First-principles data

| Crystal | Case | Theory | Remark | Result |
|---|---|---|---|---|
| clean tungsten (110) surface | MoOCl4 adsorbed on a full inhibitor layer of aniline (bound by aniline → C6H6N* + ½ H2; 2.7 per nm²), less one molecule per cell,, surface cell area 1.48 nm² | transition-state theory on rev-vdW-DF2//r2SCAN+rVV10 | not checked against measurements; its electronic state is in doubt; with estimated vibrations | molecular desorption activation energy from the local Arrhenius slope at 400 °C 5.37 eV; log10(k_des/s⁻¹) for molecular desorption at 250 °C -33.8; log10(k_des/s⁻¹) for molecular desorption at 400 °C -22.3; log10(k_des/s⁻¹) for molecular desorption at 550 °C -15.0 |
| amorphous HfO2 with 6.7×10¹⁴ OH/cm² | bis(cyclopentadienyl)dihydridomolybdenum adsorbed, surface cell area 1.19 nm² | transition-state theory on optB88-vdW//r2SCAN+rVV10 | not checked against measurements; one patch of a glass that a learned potential made | molecular desorption activation energy from the local Arrhenius slope at 250 °C 1.31 eV; log10(k_des/s⁻¹) for molecular desorption at 150 °C 1.8; log10(k_des/s⁻¹) for molecular desorption at 250 °C 4.8; log10(k_des/s⁻¹) for molecular desorption at 350 °C 6.9; log10(k_des/s⁻¹) for molecular desorption at 450 °C 8.3 |
| amorphous SiO2 with a methylated surface, used as a model of SiOCH, having 2.8 Si-CH3 and 1.4 OH per square nanometer | triisobutylaluminium adsorbed on a full inhibitor layer of (dimethylamino)trimethylsilane (bound by SiMe3(NMe2) + H* → SiC3H9* + C2H7N; 0.7 per nm²), surface cell area 1.45 nm² | transition-state theory on r2SCAN+rVV10 | not checked against measurements; one patch of a glass that a learned potential made; the slab may have a lower form; with estimated vibrations | molecular desorption activation energy from the local Arrhenius slope at 250 °C 0.72 eV; base-10 logarithm of the Arrhenius A factor for non-dissociative desorption in s⁻¹ at 250 °C 19.4; log10(k_des/s⁻¹) for molecular desorption at 150 °C 10.8; log10(k_des/s⁻¹) for molecular desorption at 250 °C 12.5 |
| bare TiN(100) slab | Mo(CO)6 adsorbed on a full inhibitor layer of bis(dimethylamino)dimethylsilane (bound by SiMe2(NMe2)2 → SiC4H12N* + C2H6N*; 1.1 per nm²), less one molecule per cell,, surface cell area 1.78 nm² | transition-state theory on r2SCAN+rVV10 | not checked against measurements; its electronic state is in doubt; with estimated vibrations | molecular desorption activation energy from the local Arrhenius slope at 250 °C 1.81 eV; base-10 logarithm of the Arrhenius A factor for non-dissociative desorption in s⁻¹ at 250 °C 18.9; log10(k_des/s⁻¹) for molecular desorption at 150 °C -2.7; log10(k_des/s⁻¹) for molecular desorption at 250 °C 1.4; log10(k_des/s⁻¹) for molecular desorption at 350 °C 4.2 |
| clean ruthenium (0001) surface | HfCl4 adsorbed on a full inhibitor layer of butyl(dimethylamino)dimethylsilane (bound by SiMe2(nBu)(NMe2) → SiC8H20N* + ½ H2; 1.9 per nm²), less one molecule per cell,, surface cell area 1.57 nm² | transition-state theory on rev-vdW-DF2//r2SCAN+rVV10 | not checked against measurements; with estimated vibrations | molecular desorption activation energy from the local Arrhenius slope at 250 °C 2.77 eV; log10(k_des/s⁻¹) for molecular desorption at 150 °C -15.4; log10(k_des/s⁻¹) for molecular desorption at 250 °C -9.1; log10(k_des/s⁻¹) for molecular desorption at 350 °C -4.8 |
| clean cobalt (0001) surface | bis(cyclopentadienyl)dimethylhafnium adsorbed, surface cell area 0.84 nm² | transition-state theory on r2SCAN+rVV10 | - | molecular desorption activation energy from the local Arrhenius slope at 250 °C 1.29 eV; base-10 logarithm of the Arrhenius A factor for non-dissociative desorption in s⁻¹ at 250 °C 18.6; log10(k_des/s⁻¹) for molecular desorption at 150 °C 3.2; log10(k_des/s⁻¹) for molecular desorption at 250 °C 6.1; log10(k_des/s⁻¹) for molecular desorption at 350 °C 8.1; log10(k_des/s⁻¹) for molecular desorption at 450 °C 9.5 |
| amorphous Al2O3 with 7.2×10¹⁴ OH/cm² | tris(acetylacetonato)ruthenium adsorbed, surface cell area 2.22 nm² | transition-state theory on rev-vdW-DF2//r2SCAN+rVV10 | not checked against measurements; a lower, reacted state exists; one patch of a glass that a learned potential made; the slab has a lower form | molecular desorption activation energy from the local Arrhenius slope at 250 °C 1.31 eV; log10(k_des/s⁻¹) for molecular desorption at 150 °C 6.0; log10(k_des/s⁻¹) for molecular desorption at 250 °C 9.0; log10(k_des/s⁻¹) for molecular desorption at 350 °C 11.0; log10(k_des/s⁻¹) for molecular desorption at 450 °C 12.4 |